Calculated properties

* Rb4NaLa2TaO8 (Cmce): r2SCAN+rVV10 ΔE_f -2.63 eV/atom
* FeNi2Zn (I4/mmm): r²SCAN mass density 8.66 g/cm^3, decomposition energy ΔE_d (compound minus competing phases) 12 meV atom⁻¹, cohesive energy 4.01 eV/atom, N(E_F) 0.30 per eV per atom
* CaAu2O2 (I41/amd): r2SCAN+rVV10 ΔE_f -1.18 eV/atom
* La7Cu16InO32 (P2): HSE06 maximum magnetic moment on an individual atom 0.71 μ_B, saturation magnetisation μ_0M_s 0.00 T, magnetic energy difference ΔE = E_other − E_FM (lowest-energy other order) -1 meV per magnetic atom
* GaSiAs (Pmn21): r²SCAN shear modulus of elasticity 54 GPa, Young's modulus E 132 GPa
* Y3Ni2RhSb3 (I-4m2): r²SCAN shear modulus of elasticity 51 GPa, Young's modulus E 130 GPa
* InGaN2 (I-42d): G0W0@r2SCAN (with r2SCAN's spin-orbit coupling added) computed smallest direct gap from G0W0 with spin-orbit coupling 1.49 eV, computed G0W0+SOC direct–fundamental gap difference 0.00 eV
* Cs6GaSb3 (P21/m): r2SCAN+rVV10 ΔE_f -0.63 eV/atom
* Mg6Sn7O20 (P-1): r²SCAN mean atomic volume 11.4 Å3/atom
* Ho2Te4O11 (C2/c): HSE06 (remark: 4f levels left out) computed smallest direct gap 4.72 eV
* Sc2Os (I4/mmm), compare: mixture: PBEsol PBEsol equilibrium volume 19.61 Å3/atom, E_f (PBEsol) -0.368 eV/atom
* Pt4ZnGa4Si3 (1 0 1) (P-42m): r²SCAN E_surf 1.21 J m-2
* Mg2Hf5B8 (0001) (P-3m1): r²SCAN E_vac − E_F 4.20 eV
* aluminum monosulfide (P-62c): rev-vdW-DF2 computed energy gap 1.67 eV
* ErCo3Si2 (Imma), compare: mixture: LDA (remark: 4f levels left out) DFT-LDA bandgap E_g 0.00 eV
* CaGd4Bi4O13 (C2/m): r²SCAN mean atomic volume 18.6 Å3/atom
* tritin tetroxide (P42/mbc): HSEsol mean atomic volume 16.2 Å3/atom
* Y6Al2N (Fm-3m): r2SCAN+rVV10 elongation ratio of the Wulff shape 1, particle flatness (Wulff model) 1, largest {hkl} Wulff area fraction 41 %, average surface energy of the equilibrium crystal shape 1.25 J m-2, formation energy E_f of 5 nm NPs -0.404 eV/atom, particle sphericity from the Wulff construction 0.95
* Y2MgSe4 (Fd-3m): r²SCAN mass density 4.37 g/cm^3, decomposition energy ΔE_d (compound minus competing phases) 2 meV atom⁻¹, cohesive energy 4.85 eV/atom
* Mg4HfPd4Al (0 1 0) (Cmmm), sites: 2: RPA, on RPBE's structures H adsorption energy (RPA) -0.06 eV
* MnAlSi (0 0 1) (P4/nmm): r²SCAN E_vac − E_F 4.80 eV
* CsK5B12O20Br2 (Pm), (001) surface: r²SCAN (remark: may be polar) E_surf 0.56 J m-2
* Ta3WNS (P4mm): r2SCAN+rVV10 mass density 14.32 g/cm^3, decomposition energy ΔE_d (compound minus competing phases) 234 meV atom⁻¹, cohesive energy 7.56 eV/atom, N(E_F) 0.33 per eV per atom
* Ag3NbTe4 (P-43m): r2SCAN+rVV10 mean atomic volume 31.9 Å3/atom
* CoO2 (R-3m): r2SCAN+U+rVV10 shear modulus of elasticity 44 GPa, Young's modulus E 111 GPa
* Ta3P (I-42m): r2SCAN+rVV10 shear modulus of elasticity 76 GPa, Young's modulus E 205 GPa
* KBaSr2CdAsS3 (Pm): r²SCAN net magnetic moment μ 0.00 μB per atom
* LaAu3O6 (P21/m): r²SCAN computed energy gap 1.82 eV
* ZnAl2SnP4 (I-42m): r²SCAN mass density 3.49 g/cm^3, decomposition energy ΔE_d (compound minus competing phases) 3 meV atom⁻¹, cohesive energy 3.69 eV/atom
* zinc antimonite (Pbcm): r2SCAN+rVV10, with faces that a learned potential relaxed and DFT didn't 5 nm particle formation energy from slabs optimized with a machine learning potential rather than DFT -1.410 eV/atom
* Sc2Rh3Si2 (Ibam): r²SCAN net magnetic moment μ 0.00 μB per atom
* Rh2GaAl (P4/mmm): r²SCAN mean atomic volume 13.3 Å3/atom